First-principles data

crystal, symmetry, theory, result
La2Y3Ge4, P21/c, DFT-r2SCAN, d_NN(Ge–Ge) 2.81 Å; nearest-neighbour Y–Ge distance 2.89 Å; nearest-neighbour La–Ge distance 3.09 Å
SrPd4CuSb2, R-3m, DFT-r2SCAN, nearest-neighbour Pd–Cu distance 2.49 Å; nearest-neighbour Pd–Sb distance 2.62 Å; nearest-neighbour Sr–Pd distance 3.32 Å